Simulation summary

* gaseous FeBr2(CO)4, name: dibromotetracarbonyliron: ωB97M-V//ωB97X-D3(BJ) Fe 3d contribution to the hole orbital after ionisation without geometry relaxation 72 %, Br 4p contribution to the hole orbital after ionisation without geometry relaxation 26 %, root-mean-square radius of the orbital emptied on vertical ionisation 1.6 Å
* β-Si3N4(0001) with 6.0 OH and 6.0 NH per nm², carrying the product of Ru(dmbd)(CO)3 → Ru(dmbd)(CO)2* + CO, reaction Ru(dmbd)(CO)2* + H2 → Ru(dmbd)(CO)(H2)* + CO, in-plane cell area 1.50 nm², pressure of the gas 10 Pa: transition-state theory on ωB97M-V//r2SCAN+rVV10 (remark: not checked against measurements; the adsorbed and transition states count from slightly different forms of the surface; the reference surface relaxed to a lower form; the slab has a lower form) log10[k(250 °C)/s⁻¹] for the adsorbed precursor state reacting -2.9
* wurtzite AlN in P63mc, Al on N's site, charge +3, spin 1/2, about C1 symmetry, nucleus: Al with 3 N at 1.83 to 1.87 Å and 1 Al at 2.54 Å, 2.54 Å from the atom with the most spin: PBEsol on HSE06 geometries (remark: this charge is never the stable one; the isotropic part lacks core polarization) ²⁷Al isotropic hyperfine coupling constant 94.8 MHz, ²⁷Al dipolar hyperfine coupling b (A∥ = a_iso + 2b) 10.6 MHz
* CrOF⁻ + F dissociation channel of isolated CrOF₂⁻: ωB97M-V//ωB97X-D3(BJ) (remark: not checked against measurements) ΔE_diss(0 K) 5.74 eV
* bare α-quartz SiO2(0001), closed by siloxane bridges, etch step (*O)4Si + HF(g) + NH3(g) → (*O)3SiF + *OH + NH3(g) (HF breaking the Si-O back bond, with NH3 as the proton's relay), simulation cell of 1.44 nm²: HSE06-D3(BJ)//r2SCAN+rVV10 with a CCSD(T) cluster correction (remark: r2SCAN+rVV10 missed its lab check on barriers; the products lie above the transition state; the saddle covers only part of the step) Ea (from the adsorbed state) 0.27 eV, transition-state energy relative to the separated reactants -0.56 eV
* gas-phase reaction e + CH₂FCHF₂ → CHF₂CHF + H⁺ + 2e, parent molecule: 1,1,2-trifluoroethane: B2GP-PLYP-D3(BJ)//ωB97X-D3(BJ) (remark: this method's mean absolute error is over its lab check's limit) thermochemical onset at 0 K 17.78 eV
* HfZrO4 in Pc, F on O's site next to interstitial H, polar orthorhombic phase, Hf and Zr in alternate (001) planes, charge +1, spin 1/2, on the O site with 1 Hf and 2 Zr at a mean 2.11 Å, about C1 symmetry, nucleus: O with 2 Hf at 2.14 to 2.18 Å and 2 Zr at 2.14 to 2.18 Å, 2.18 Å from the atom with the most spin: r2SCAN on HSE06 geometries (remark: this charge is never the stable one) electric quadrupole interaction constant eQV_zz/h of O-17 -0.87 MHz, Voronoi atomic spin population ρ 0.079 electrons
* gaseous MoO(NHSi(OSiH3)3)(OH)Br2: ωB97X-D3(BJ) dipole moment μ 3.35 D
* amorphous InGaZnO4 of low density (4.75 g/cm³), Ga atom (bonded to 5 O; 3.60 Å from the defect) at an O vacancy (charge 0; the missing O was bonded to 3 In; nearest metals In at 1.9 Å, In at 2.1 Å, In at 2.4 Å, Ga at 3.3 Å and Ga at 3.6 Å): LAK on r2SCAN geometries (remark: such values missed their lab check; a learned potential made the glass) gallium-71 quadrupolar coupling C_Q 8.4 MHz
* nitrided SiO₂ on the (0001) and (000-1) faces of 4H-SiC, Si atom (bonded to 4 O at 1.60 to 1.63 Å; 4.9 Å into the amorphous SiO2 from the interface at the Si face (0001) of 4H-SiC) in a stack: PBEsol ΔSCF on HSE06 geometries (remark: atoms' shifts narrowly missed their lab check; one small model of the interface; the frozen core made Si's shifts 12% too large in test molecules; includes this model's interface dipole) ΔEB(Si 2p) referenced to the average line position inside the 4H-SiC layer 2.42 eV, Si 2p binding energy shift due to initial-state effects, relative to the average inside the 4H-SiC 0.84 eV, screening contribution to the Si 2p binding energy shift relative to the average in the 4H-SiC interior 1.58 eV
* zinc-blende GaAs, Si–H complex (Si_As–Hᵢ), charge 0, nearly C3v symmetry, local vibrational mode: the 2nd highest of 6, an asymmetric Ga-Si-Ga stretch: RPBE at r2SCAN's lattice harmonic vibrational frequency (64-site supercell, single k-point) 431 cm⁻¹
* polar orthorhombic ZrO₂ (space group 29) with cation-site Bi at 12.5% and compensating O vacancies on 3.12% of the O sublattice, at zero stress, single quasirandom Zr₂₈Bi₄O₆₂ supercell without domain walls, tensor axes: 1 long axis, 3 along P (P = 0 in fluorite): r2SCAN+rVV10 (remark: not checked against measurements; uncertain, as one strain is very soft) d33 -3.9 pm/V, d31 -4.3 pm/V, d32 -4.9 pm/V, d15 -11.4 pm/V, d24 9.3 pm/V
* wurtzite GaN with B on 8.33% of the cation sites, (0001) film at +1% biaxial strain, one quasi-random Ga44B4N48 cell: r2SCAN+rVV10 (remark: not checked against measurements) piezoelectrically stiffened longitudinal sound velocity along the c axis 8.22 km s⁻¹
* bare CoSi2(111), ending in a Si-Co-Si trilayer, N atom (bonded to H, C and Si, and to Si of the surface) of intact adsorbed SiH2(NHtBu)2, coverage 0.91 per nm²: r2SCAN ΔSCF on r2SCAN+rVV10 geometries (remark: not checked against measurements; at best metastable, as a reacted form is lower) core-level N 1s binding-energy shift (relative to N bonded to H, C and Si in gaseous SiH2(NHtBu)2, after adding the adsorbate-free surface's work function) 0.88 eV, initial-state part of the N 1s shift (relative to N bonded to H, C and Si in gaseous SiH2(NHtBu)2, after adding the adsorbate-free surface's work function) 3.49 eV, final-state (screening) part of the N 1s shift (relative to N bonded to H, C and Si in gaseous SiH2(NHtBu)2, after adding the adsorbate-free surface's work function) -2.61 eV
* hydroxylated monoclinic HfO₂(1̄11) surface (2.3 terminal OH/nm², 2.3 bridging OH/nm²), Hf atom (in C9H24HfN3; bonded to 3 N, and to 2 O of the surface) of the adsorbed product of the step O-H* + Hf(NEtMe)4 → O-Hf(NEtMe)3* + HNEtMe, adsorbed at an areal density of 0.76/nm²: r2SCAN on r2SCAN+rVV10 geometries (remark: the product may have lower forms) Bader atomic charge q(Hf) in the electronic ground state 2.42 e, Bader charge of Hf with the core hole (hole charge included) 2.46 e, Bader electrons gained by the adsorbate upon core-hole creation (overestimates the charge transfer) 0.36
* amorphous multicomponent oxide with In, Ga and Zn cations in a mole ratio of 3:2:1, O atom (bonded to 2 Ga and 1 Zn; 3.59 Å from the defect) at interstitial H (charge +1; as a hydroxyl; nearest metals Ga at 2.4 Å, In at 2.6 Å, Zn at 2.6 Å, Ga at 2.8 Å and In at 3.1 Å): HSE06 on r2SCAN geometries (remark: such values missed their lab check; a learned potential made the glass) C_Q(¹⁷O) 4.44 MHz
* amorphous In-Ga-Zn oxide (In:Ga:Zn = 1:2:1), Ga atom (neighbours O at 1.83, 1.87, 1.99 and 2.12 Å; H at 1.65 Å; nearest metal Zn at 2.72 Å; 1.65 Å from the defect) at interstitial H (charge -1; as H on metal; nearest metals Ga at 1.7 Å, In at 2.1 Å, In at 2.4 Å, Zn at 2.8 Å and In at 3.0 Å): HSE06 ΔSCF on r2SCAN geometries (remark: not checked against measurements; a learned potential made the glass; usually not the lowest form at this charge; includes a lasting rearrangement of the glass; without the cell's charged background, about 0.2 eV higher per unit of positive charge) Ga 2p binding energy relative to the average for gallium in the defect-free film -0.41 eV
* Ti(CH₃CH(CH₂)CH₃)I3* → Ti(CH₃C(CH₂)CH₃)I3* + H* on the Al-terminated Al₃Ti(110) surface: rev-vdW-DF2 (remark: this method puts whole depositions too far uphill) energy change of the surface reaction, each species adsorbed on its own 0.45 eV
* the aqueous equilibrium [CrCl3(H2O)3] ⇌ [CrCl3(OH)(H2O)2]⁻ + H⁺: ωB97M-V/C-PCM//B3LYP-D4 with no outer waters and a literature proton hydration energy (remark: the same calculation in ωB97M-V/SMD missed its lab check) pK_a at 25 °C 3.6
* oxygen vacancy with incorporated nitrogen near the interface between amorphous Al₂O₃ and the amorphous InGaZnO₄ beneath it, in the amorphous InGaZnO₄, 2.5 Å away from interface 2: HSE06 (remark: one site in one model; one charge is only metastable; the glass itself may hold the carrier; includes a wider rearrangement of the stack; this method missed its lab check) defect level (+1/0) above EV of a-InGaZnO₄ 2.71 eV
* Ru(0001), with a quarter layer of O in hcp hollows (2×2), Hf atom (bonded to 4 F, and to O of the surface) of intact adsorbed HfF4, coverage 0.99 per nm²: r2SCAN on r2SCAN+rVV10 geometries Bader atomic charge q(Hf) in the electronic ground state 2.67 e, Bader charge of Hf with the core hole (hole charge included) 2.72 e, Bader electrons gained by the adsorbate upon core-hole creation (overestimates the charge transfer) 0.70
* dissociation of adsorbed CH₃CHCH₂N(CH₃)CH₃ into adsorbed CH₃CCH₂N(CH₃)CH₃ and H on the Ni/Si-terminated NiSi(111) surface: harmonic transition-state theory on RPBE//rev-vdW-DF2 log10 of the forward rate coefficient in s⁻¹ at 200 °C -1.3, log10 of the forward rate coefficient in s⁻¹ at 300 °C 1.2, log10 of the forward rate coefficient in s⁻¹ at 400 °C 3.0, lg(k_rev/s⁻¹) at 300 °C, site-normalised, unit coverages 1.2
* bare Pt(111), C atom (in C9H9O3Ru; bonded to 3 C and Ru; one of 2 alike) of the adsorbed product of the step Ru(dmbd)(CO)3 → C9H9O3Ru* + H* (Ru(dmbd)(CO)3 dissociates at a C-H bond of one of the diene's methyls; dmbd = 2,3-dimethylbutadiene), coverage 0.94 per nm²: r2SCAN ΔSCF on r2SCAN+rVV10 geometries (remark: its lab check passed, but had no case like this; the program warned about the relaxation's electronic state; the product may have lower forms) C 1s BE (vs. EF, one-point calibration to experiment) 284.32 eV
* isolated N⁰–Mg⁰ atom pair, lowest state found, referenced to the free atoms: scalar-relativistic r2SCAN (remark: not checked against measurements) V(r = 1.3 Å) 6.613 eV, V(r = 1.4 Å) 3.661 eV, V(r = 1.5 Å) 1.661 eV, V(r = 1.6 Å) 0.461 eV, V(r = 1.8 Å) -0.514 eV, V(r = 2 Å) -0.950 eV